{"formula": "Al₂O₃ (amorphous, bare surface)", "case": "surface Al atom (bonded to 4 O, and to N of the adsorbate; 1.2 Å below the adsorbate-free surface's top heavy atom) beside intact adsorbed pyridine, coverage 0.90 × 10¹⁴ cm⁻²", "xc": "r2SCAN ΔSCF on r2SCAN+rVV10 geometries", "remark": "one small patch, and a learned potential made the glass; a bond of the surface opens", "Al 2p3/2 CLS relative to the substrate component [eV]": 0.37, "initial-state contribution to the Al 2p3/2 core-level shift relative to the substrate peak [eV]": 0.37, "Al 2p3/2 XPS shift due to final-state effects, measured from the substrate's own peak [eV]": 0.00}
{"formula": "AlN(0001), with three F for every four top Al atoms", "case": "surface Al atom (bonded to 3 N, and to C of the adsorbate; 1.7 Å below the adsorbate-free surface's top heavy atom; one of 2 alike) beside intact adsorbed AlMe3, coverage 1.00 per nm²", "xc": "r2SCAN ΔSCF on r2SCAN+rVV10 geometries", "remark": "its lab check passed, but had no case like this; the slab has an unscreened polarization field; the slab's own field lowers the top's lines by roughly 0.55 eV against the substrate's; a bond of the surface opens", "Al 2p3/2 CLS relative to the substrate component [eV]": -0.14, "initial-state contribution to the Al 2p3/2 core-level shift relative to the substrate peak [eV]": -0.22}